TiSi₃C₄ (P3m1), under uniaxial strain of +1.6% in the [0001] direction
functional: DFT-PBEsol
energy relative to the unstrained cell: 3.617 meV/atom
uniaxial stress, positive in tension: 6.664 GPa

WAlO4 (C2/m), +1% biaxial strain in the (001) plane
functional: DFT-PBEsol
energy relative to the unstrained cell: 2.514 meV/atom
mean in-plane stress, positive in tension: 3.998 GPa

YKS₂ (R-3m), +2% (11-20) biaxial strain
functional: WC
energy relative to the unstrained cell: 6.064 meV/atom
mean in-plane stress, positive in tension: 1.868 GPa

BiPbO₂F (P2₁/m), under uniaxial strain of -0.75% in the [001] direction
functional: DFT-PBEsol
energy relative to the unstrained cell: 0.128 meV/atom
uniaxial stress, positive in tension: -0.304 GPa

AuAgBaF₆ (C2), under +2.25% shear between [001] and [010]
functional: SevenNet-l3i5 (machine-learned potential)
energy relative to the unstrained cell: 0.058 meV/atom
shear stress: 0.043 GPa

laitakarite (Bi₄Se₃), under uniaxial strain of -4.5% in the [1-100] direction
functional: MACE-MPA-0+D3(BJ) (machine-learned potential)
energy relative to the unstrained cell: 5.777 meV/atom
uniaxial stress, positive in tension: -1.227 GPa

weberite-type TaLa₃O₇, uniaxial [100] strain of +1%, laterally clamped
functional: DFT-r2SCAN
energy relative to the unstrained cell: 1.214 meV/atom
uniaxial stress, positive in tension: 2.560 GPa

orthorhombic TaLaO₄, +3% (100) biaxial strain
functional: PET-MAD-S 1.6 (machine-learned potential)
energy relative to the unstrained cell: 15.77 meV/atom
mean in-plane stress, positive in tension: 5.931 GPa

Pb₂CuAs₃ (Cc), +3% (010) biaxial strain
functional: DFT-HSE06
remark: doubtful
energy relative to the unstrained cell: 15.36 meV/atom

ZnK₄Sb₂ (R-3m), -1% (10-10) biaxial strain
functional: DFT-r2SCAN
energy relative to the unstrained cell: 0.874 meV/atom
mean in-plane stress, positive in tension: -0.333 GPa

Ir₄P₄Te₃S (R3), -3% (0001) biaxial strain
functional: MACE-MPA-0 (machine-learned potential)
energy relative to the unstrained cell: 32.94 meV/atom
mean in-plane stress, positive in tension: -10.14 GPa

SnPb₅S₅Se (P3m1), +2.4% (0001) biaxial strain
functional: PET-MAD-S 1.6 (machine-learned potential)
energy relative to the unstrained cell: 6.613 meV/atom
mean in-plane stress, positive in tension: 1.656 GPa